Computed values

We ran r2SCAN+U on monoclinic SrVO₃ (010) (P2₁/m) (outermost layer SrVO₃, subsurface SrVO₃, from the bulk band edges) and found that its conduction band minimum below the vacuum level is 2.58 eV.
When the complex formed by hydrogen at an interstitial site and hydrogen at an interstitial site in cuprite (Cu₂O) is calculated with r²SCAN, the pairing energy (Hᵢ⁰ + Hᵢ⁺¹ → (Hᵢ-Hᵢ)⁺¹, energy released on pairing) is 0.56 eV and the pairing energy (Hᵢ⁰ + Hᵢ⁰ → (Hᵢ-Hᵢ)⁰, energy released on pairing) is 0.72 eV.
When rhombohedral Sc₂O₃ (0001) (R-3c) (outermost layer Sc, subsurface 3 O) is calculated with r²SCAN, the out-of-plane displacement of outer scandium atoms (positive away from the slab centre) is -0.48 Å.
We ran r²SCAN on triclinic BaCa₂Ge₃O₉ (01-1) (P-1) (outermost layer 2 O, subsurface CaO, from the bulk band edges) and found that its conduction band minimum below the vacuum level is 2.93 eV.
We ran r2SCAN with HSE06 band edges on a vacant yttrium site in monoclinic Y₂(CN₂)₃ (C2/m) (atomic chemical potentials pinned by the products of host decomposition) (remark: further charges may be stable) and found that its ΔEf(q = +1) with the Fermi energy at the VBM is 9.24 eV, its ΔEf(q = -1) with the Fermi energy at the VBM is 9.04 eV, its ΔEf(q = -2) with the Fermi energy at the VBM is 9.45 eV and its ΔEf(q = -3) with the Fermi energy at the VBM is 11.29 eV.
When a substitutional chlorine impurity at the oxygen site in monoclinic Sr₂P₆O₁₇ (P2₁) (under growth conditions most conducive to the defect, on the 2a site at (0.46, 0.52, 0.56)) is calculated with r2SCAN with HSE06 band edges, the defect formation energy at mid-gap is 1.63 eV.
We ran r2SCAN with HSE06 band edges on orthorhombic Li₂Mg₂(SO₄)₃ (Pbcn) (remark: only lower bounds) and found that its Fermi-level limit for hole doping measured upward from the top of the valence band is 1.24 eV.
When a random alloy of W0.65Zr0.35S2 (R3m) is calculated with r2SCAN+rVV10, the formation enthalpy is -1.07 eV atom⁻¹.
When orthorhombic Y₂Ir₅B₄ (010) (Fmmm) (outermost layer Y₂Ir, subsurface 2 B and, on the other side, outermost layer 2 B, subsurface 4 Ir) is calculated with r²SCAN, the surface energy γ̄ (mean of top and bottom surfaces) is 2.03 J/m^2 and the average isotropic surface stress (positive = tensile) is 1.5 N/m.
We ran HSE06 on the complex formed by a substitutional tungsten impurity at the hafnium site and hydrogen at an interstitial site in monoclinic HfO₂ (P2₁/c) (remark: some electrons of W_Hf–H_i(-3) may be the host's own; some electrons of W_Hf(-3) may be the host's own) and found that its pairing energy (n-type limit, EF = Ec, energy released on pairing) is 0.17 eV.
We ran HSE06 on S on Tl's site in Tl3BS3 (P21/m) (site 4f at 0.28 0.55 0.67) (remark: further charges may be stable) and found that its charge-state transition level (0/+1) referenced to the VBM is 1.16 eV and its charge-state transition level (0/+1) under the CBM is 0.60 eV.
When orthorhombic NaAuO₂ (010) (Cmcm) (outermost layer Na, subsurface 2 O, from the bulk band edges) is calculated with r²SCAN, the conduction band minimum below the vacuum level is 1.86 eV.
When rhombohedral TlBiTe₂ (10-14) (R-3m) (outermost layer Te, subsurface TlBi, from the bulk band edges) is calculated with HSE06, the VBM depth below vacuum is 4.74 eV.
We ran r2SCAN+rVV10 on Ba3Bi2Te2S4 (R-3m) and found that its E_exf per unit area is 18.0 meV/Å^2, its exfoliation energy E_exf is 28 meV/atom and its depth of the monolayer valence band maximum below the vacuum level is 6.13 eV.
When a neutral vacant silver site in hexagonal BaAgAs (P6₃/mmc) (silver-rich environment) is calculated with r2SCAN+rVV10, the ΔEf is 0.19 eV.
When a substitutional chlorine impurity at the oxygen site in monoclinic ZrMo₂O₈ (C2/m) (Wyckoff position 4i (0.39, 0, 0.63)) is calculated with HSE06, the zero-phonon line energy E_ZPL for capture of a hole by the defect with charge 0 is 3.35 eV, the Franck–Condon shift for hole capture at charge 0 is 1.10 eV, the mean energy of the phonons coupled to hole capture by a centre of charge 0 is 85 meV, the lower limit of the Huang-Rhys parameter for hole capture at q = 0 is 12.9, the classical barrier for nonradiative hole capture in charge state 0 is 1.16 eV and the peak emission energy Eem for hole capture at charge 0 (if radiative) is 2.25 eV.
We ran r²SCAN on orthorhombic CrN (111) (Cmcm) (outermost layer half a layer of Cr, subsurface N) and found that its calculated surface band gap is 0.34 eV.
We ran r2SCAN+rVV10 with HSE06 band edges on S on O's site in α-V2O5 (Pmmn) (site 4e at 0.25 0.1 0.49) (remark: further charges may be stable) and found that its free-to-bound emission linewidth at 300 K (hole capture in charge state 0) is 0.58 eV.
We ran DD-RSH-CAM on a substitutional beryllium impurity at the silicon site in 4H-SiC (P6₃mc) (2b site (1/3, 2/3, 0.25)) and found that its zero-phonon transition energy for electron capture by the q = -1 defect is 2.00 eV, its E_rel (e⁻ capture at q = -1) is 0.69 eV, its mean phonon energy Eph for capture of an electron by the -1 charge state is 70 meV, its lower limit of the Huang-Rhys parameter for electron capture at q = -1 is 9.8, its classical energy barrier to non-radiative electron capture by the defect in charge state -1 is 0.62 eV and its PL band maximum ħω_max for radiative capture of a CBM electron in charge state -1 is 1.31 eV.
When a vacant oxygen site in orthorhombic Ti₃GeO₈ (C222) (Wyckoff site 4h, x = 0, y = 0.3, z = 0.5) is calculated with HSE06 (remark: further charges may be stable), the charge-state transition level (+1/+2) referenced to the VBM is 3.89 eV, the charge-state transition level (+1/+2) under the CBM is 0.07 eV, the charge-state transition level (0/+1) referenced to the VBM is 3.95 eV and the charge-state transition level (0/+1) under the CBM is 0.02 eV.
When antiperovskite Ca₃PbO (100) (Pm-3m) (outermost layer half a layer of Ca₂O, subsurface CaPb) is calculated with r²SCAN (remark: The ionisation energy lies outside the usual range, so it may be wrong), the isotropic surface stress f (tensile positive) is 0.4 N/m.
We ran r2SCAN with HSE06 band edges on hydrogen at an interstitial site in kesterite Ag₂ZnSnS₄ (at the defect's most favorable μ limit) and found that its ΔEf(q = +1) with the Fermi energy at the VBM is 0.39 eV and its ΔEf(q = -1) with the Fermi energy at the VBM is 3.37 eV.
When tetragonal SrAu₂Al₂ (001) (P4/nmm) (outermost layer half a layer of Sr, subsurface Al and, on the other side, outermost layer half a layer of Sr, subsurface Au) is calculated with r²SCAN, the surface energy γ̄ (mean of top and bottom surfaces) is 1.10 J/m^2 and the average isotropic surface stress (positive = tensile) is -0.3 N/m.
We ran HSE06 on a disordered solid solution of Mn₀.₂₅Zn₀.₇₅S (F-43m) and found that its calculated band gap Eg is 3.17 eV.